Calculated properties

Within binary-encounter-Bethe (BEB) theory on G0W0 levels//ωB97X-D3(BJ), gaseous AlMe2(iPr-amd) (name: (N,N'-diisopropylacetamidinato)dimethylaluminium) (remark: not checked against measurements) is found to have an electron kinetic energy at the ionisation cross-section peak (E_peak) of 72 eV.
Within DFT-r2SCAN, a substitutional Na impurity at the Ga site in gallium(III) nitride (GaN) (charge 0, Cs but nearly C3v symmetry, local vibrational mode: the highest of 4, mainly a stretch of N-Na, in a phonon gap) (remark: its lab check passed, but had no case like this; a nearby empty level may soften the modes too much) is found to have a wave number within the harmonic approximation of 503 cm-1 and a harmonic LVM frequency for ¹⁵N instead of ¹⁴N at one nitrogen located 2.19 Å from the defect sodium of 493 cm-1.
Within ωB97X-D3(BJ), the transition state for the abstraction channel leading to InCl2 + GeH3Cl in the gas-phase reaction of InCl3 with GeH3 (doublet path) is found to have a magnitude of ν_imag of 184 cm-1, an In–Ge distance for the extra bond between the two reactants of 2.83 Å, a bond order (Mayer) of the additional In···Ge bonding interaction between the reactants of 0.50, a total Hirshfeld charge of the reactant 1 fragment of -0.17 e and an α minus β electron population on the first reactant's atoms of 0.68.
Within optB88-vdW//rev-vdW-DF2, CH3OH* decomposition to CH3O* and H* on the (10-15) face of ruthenium carrying 1.8 acetylacetonate groups per square nanometer (1.69 nm² cell, acac: acetylacetonate) (remark: the same calculation in rev-vdW-DF2 missed its lab check on clean surfaces' barriers; the barrier may be too high, as the path starts above the reactants' lowest state; any barrier to entering the layer is left out) is found to have a transition-state level on the energy profile, with the gas-phase reactant as zero of -0.27 eV.
Within DFT-r2SCAN, the Ga–F complex (Ga_{Zr}–F_{i}) in monoclinic zirconium oxide (charge -2, on the O site with 3 Zr at 2.05 to 2.16 Å) (remark: such values missed their lab check) is found to have an O 1s XPS binding energy shift from the pristine host (initial-state approximation, one atom 1.6 Å away from the defect center) of -1.08 eV, an O 1s XPS binding energy shift from the pristine host (initial-state approximation, one atom 2.0 Å away from the defect center) of -0.23 eV, an O 1s XPS binding energy shift from the pristine host (initial-state approximation, one atom 2.2 Å away from the defect center) of -0.11 eV, an O 1s XPS binding energy shift from the pristine host (initial-state approximation, one atom 2.6 Å away from the defect center) of -0.42 eV, an O 1s XPS binding energy shift from the pristine host (initial-state approximation, one atom 2.9 Å away from the defect center) of -0.65 eV and an O 1s XPS binding energy shift from the pristine host (initial-state approximation, one atom 3.1 Å away from the defect center) of -0.53 eV.
Within LAK on r²SCAN geometries, a Ga atom (bonded to 4 O at 1.84 to 1.86 Å) in amorphous Ga-Zn oxide (Ga:Zn = 2:1) (defect-free, quenched sample 5) (remark: such values missed their lab check; a learned potential made the glass; the sign means little, as η is near 1) is found to have a C_Q(⁷¹Ga) of 13.0 MHz.
Pca21-phase HfO2 with lanthanum on 6.25% of its cation sites, 1.56% of its O sites vacant to compensate and a further 3.12% vacant without compensation (stress-free, one quasi-random Hf30La2O61 cell, uniform polarization reversal through the tetragonal structure) was studied in HSE06 on r²SCAN+rVV10 geometries (remark: not checked against measurements; an electronic state is unsure; the tetragonal structure is distorted), where its barrier height for polarization switching equals 81.4 meV per formula unit.
Within r²SCAN+rVV10, Zr in place of Hf at the 180° domain wall on (110) in polar orthorhombic (Pca21) HfO2 (with the tetragonal pattern reversed and the polar layers in register, charge 0, defect at (0, 0, 0) of the non-polar parent's cell, one defect per 73 Å² of wall) is found to have a shortest bond length of Zr at its most favorable position at the domain wall of 2.05 Å, a net atomic charge of Zr from Bader analysis, most stable site at the DW of 2.70 e, a shortest bond length of Zr in the energetically favoured domain of 2.03 Å and a Bader charge on Zr in the energetically favored domain of 2.69 e.
the gas-phase ligand exchange Pt(CH3)3Cp + AlCl3 → Pt(CH3)2CpCl + Al(CH3)Cl2 was studied in transition-state theory with Eckart tunneling on ωB97M-V//ωB97X-D3(BJ) (remark: not checked against measurements; a lower saddle may exist), where its log10 of the bimolecular rate constant in cm³/(molecule·s) at 100 °C (high-pressure limit) equals -26.1, its log10 of the bimolecular rate constant in cm³/(molecule·s) at 200 °C (high-pressure limit) equals -23.9, its log10 of the bimolecular rate constant in cm³/(molecule·s) at 300 °C (high-pressure limit) equals -22.4 and its log10 of the bimolecular rate constant in cm³/(molecule·s) at 400 °C (high-pressure limit) equals -21.4.
Within RPBE//r²SCAN+rVV10, the reaction PH2C(CH3)3(g) → PHC(CH3)3* + H* (dissociative adsorption; PHC(CH3)3 goes to the Al atom and H to the Sb atom) at two bonded surface atoms (bare Al and bare Sb) on clean AlSb(110) surface (1.61 nm² cell) (remark: r2SCAN+rVV10 missed its lab check on barriers) is found to have an energy barrier measured from the adsorbed state of 1.48 eV, a TS energy vs. separated reactants of 0.98 eV and a barrier for the reverse reaction of 0.60 eV.
Within harmonic transition-state theory on optB88-vdW//rev-vdW-DF2, the reaction HI* → H* + I* on Si-terminated MnP-type RhSi(011) (axes b < a < c) precovered with 8.8 I per nm² (1.58 nm² cell) (remark: the same calculation in rev-vdW-DF2 missed its lab check on clean surfaces' barriers; the layer rearranges into a higher form than its reference, and a lower one may exist; the barrier may be too high, as the path starts above the reactants' lowest state; the barrier may be too low, as DFT didn't follow the whole path) is found to have a log10(k_rev/s⁻¹) at 300 °C, per site at unit coverages of 5.6.
Within ωB97M-V/SMD//B3LYP-D4 with 12 explicit outer waters and a learned potential's vibrations, the aqueous conversion of [Pt(C6H5N3)(OH)4(H2O)] (octahedral, singlet, ligand bound by 1 ring N, protonated at ring N) to [Pt(C6H4N3)(OH)3(H2O)2] (octahedral, singlet, ligand bound by 1 ring N) (balanced by liquid water; ligand, in any protonation state: benzotriazole) (remark: not checked against measurements; unsure by about 10 kJ/mol) is found to have a standard free energy change ΔG° at 25 °C of 1.0 kJ mol⁻¹.
Within r²SCAN+rVV10//rev-vdW-DF2, the reaction Si2Cl6* → 2 SiCl3* on Si-terminated Mo3Si(110) precovered with 5.9 Br per nm² (1.35 nm² cell) (remark: the same calculation in rev-vdW-DF2 missed its lab check on clean surfaces' barriers; the layer rearranges into a higher form than its reference, and a lower one may exist; a lower path may have been missed; further bonds break past the saddle) is found to have a transition-state energy relative to the adsorbed reactant of 2.61 eV and a transition-state level on the energy profile, with the gas-phase reactant as zero of 2.14 eV.
The etch step (*N)2(*NH)Si(NH2) + HF(g) + H2O(g) → (*N)(*NH)SiF(NH2) + *NH + H2O(g) (HF breaking the Si-N back bond (to *N), with H2O as the proton's relay) on amorphous Si3N4 with 4.3 NH2 and 4.3 NH per nm² (at the Si that starts bonded to N at 1.71, N at 1.71, N at 1.81 and N at 1.85 Å, whose 1.81 Å bond breaks, 1.16 nm² cell) was studied in HSE06-D3(BJ)//r²SCAN+rVV10 (remark: one patch of a glass that a learned potential made; one site of one small amorphous model; the surface is metastable, as it has a lower form), where its calculated band gap of the thin slab before the reaction step, including surface states equals 4.34 eV, its vacuum-aligned HOMO level of the starting slab equals -5.17 eV and its E_LUMO (slab, before reaction, vs. vacuum) equals -0.83 eV.
Within RPBE//r²SCAN+rVV10, bare GaAs(110) following oxygen adsorption, 4.4 × 10¹⁴ cm⁻² O added (1.35 nm² cell) (remark: a rebuilt layer, which a real surface needn't reach; r2SCAN+rVV10 missed its lab check on level shifts) is found to have a vacuum-level shift ΔE_vac from the unmodified surface, with the slab-interior potential as reference of 0.06 eV.
Within DFT-r2SCAN, a substitutional Hf impurity at the Si site in tungsten disilicide (WSi2) (space group I4/mmm) (remark: not checked against measurements; may not be converged with the cell's size) is found to have a Hf impurity formation energy, referenced to bulk Hf and bulk Si of 1.98 eV.
Within DFT-r2SCAN, an O atom (bonded to 1 In, 1 Ga and 1 Zn; 2.93 Å from the defect) at an O vacancy holding one H (charge +1; as H on metal; the missing O was bonded to 2 In and 1 Ga; nearest metals Ga at 1.8 Å, In at 2.5 Å, In at 2.5 Å, Zn at 3.2 Å and In at 3.6 Å) in amorphous oxide with a metal composition of In:Ga:Zn = 5:1:6 (remark: not checked against measurements; a learned potential made the glass; without the cell's charged background, about 0.2 eV higher per unit of positive charge; with the core hole its sign may differ) is found to have an initial-state O 1s core-level shift (CLS) from the mean O binding energy in the defect-free film of -0.11 eV and an initial-state contribution to the O 1s binding energy shift, referenced to the same atom with no defect present of 0.13 eV.
Within DFT-r2SCAN, a perfect crystal of C11b MoSi2 (pulled normal to (103) at 0 K with the lateral lattice held and no shear, in its smallest cell, which allows no slip) is found to have a σ̄_lat at peak normal stress, tension positive of 8.4 GPa.
the reactant complex of the gas-phase oxidative addition RhCl(PF3) + HF → RhHClF(PF3) (triplet) was studied in ωB97X-D3(BJ), where its ΔS with respect to the free reactants at 298 K and 1 bar equals -114.6 J/(mol K), its Cl–H distance for the extra bond between the two reactants equals 2.07 Å, its bond order (Mayer) of the additional Cl···H bonding interaction between the reactants equals 0.14, its total Hirshfeld charge of the reactant 1 fragment equals 0.04 e and its α minus β electron population on the first reactant's atoms equals 1.96.
Within PBEsol ΔSCF on r²SCAN geometries, Se on the Zn site in zinc(II) selenide (ZnSe) (charge 0, atom: Zn with 4 Se at 2.37 to 2.49 Å, 4.7 Å from the defect) (remark: such values missed their lab check, which had only other elements) is found to have a Zn 2p core-level binding energy shift from the defect-free crystal of -0.23 eV.
SiGe (space group F-43m) doped with 7.3×10²⁰ cm⁻³ Zn occupying 3.12% of the Ge sublattice (ordered alloy, periodic array of neutral dopants, at the undoped r2SCAN lattice, no spin-orbit coupling) was studied in LAK on r²SCAN geometries (remark: not checked against measurements), where its VBM energy of the doped crystal relative to the pristine VBM, after alignment at the host cores equals 0.269 eV, its band-unfolding weight of the VBM state equals 84 %, its Zn-projected weight of the valence-band edge equals 7.4 %, its CBM shift upon doping, with host-core alignment equals 0.089 eV, its Bloch spectral weight of the CB edge equals 98 % and its Zn contribution to the conduction band minimum equals 0.8 %.
Within ωB97X-D3(BJ), the reactant complex of the gas-phase reaction MoO2(acac)2 + SiH3NHSiH3 → MoO(N(SiH3)2)(acac)2(OH) (singlet; second reactant: a molecular model of an imide bridge; surface modeled: silicon nitride; acac: acetylacetonate) is found to have a ΔS with respect to the free reactants at 298 K and 1 bar of -168.2 J/(mol K) and a total Hirshfeld charge of the reactant 1 fragment of 0.10 e.
Within DFT-r2SCAN, an O vacancy near the interface of SiO2 on Si0.5Ge0.5(001) strained to Si (5.7 Å into the amorphous SiO2 from interface 1, total charge 0, reaction: Si-Si + HF → Si-F + H-Si) (remark: one path at one site in one model; not checked against measurements) is found to have a reverse energy barrier of 3.76 eV.
Within r²SCAN-D4/SMD//B3LYP-D4, the aqueous cleavage of the Si-Si bond of Si(OH)3-SiH2BH3⁻ (a cluster model of boron-doped silicon) by HF2⁻ (3 further explicit waters, etchant at 1 mol/L, associative path) (remark: this method missed its lab check; continuum solvation is poor at so high a charge) is found to have a relative Gibbs energy of the pre-reactive complex (25 °C, separated reactants as zero) of 6.6 kJ mol⁻¹, a Gibbs energy of activation Δ‡G for TS1 measured from the isolated reactants (formation of the Si-F bond, 25 °C) of 56.2 kJ mol⁻¹, a Gibbs free energy of the intermediate (adduct) relative to the separated reactants at 25 °C of 47.9 kJ mol⁻¹, a Gibbs free energy of TS2 (Si–Si cleavage and H transfer) relative to the separated reactants at 25 °C of 114.2 kJ mol⁻¹ and a Gibbs energy ΔG of the post-reactive complex relative to the reactants at infinite separation (25 °C) of -117.8 kJ mol⁻¹.